First-principles data

Formula & Case & Functional & Remark & Stable charge state q at E_F = E_V (4H-SiC) [e] & q at E_F = E_CBM (4H-SiC) [e] \\
\hline
Sb on Si's site near the interface of nitrided SiO2 on the polar faces of 4H-SiC & interface 1, nitrided SiO2 against the Si face ((0001)) of 4H-SiC, 3.1 Å into the 4H-SiC & TASK & one site in one model; shallow levels aren't counted & 1 & -1 \\
C_i near the Al2O3/4H-SiC(0001) interface & 2.8 Å into the amorphous Al2O3 from interface 1, the Si face, (0001), of 4H-SiC against Al2O3, bonded to 1 Al + 2 O at charge +2, bonded to 2 Al + 1 H + 1 O at charge -2 & HSE06 & one site in one model; shallow levels aren't counted; its rebonding leaves an atom further out short of a bond; the defect moves or rebonds away from this site; its depth differs with its charge & 2 & -2 \\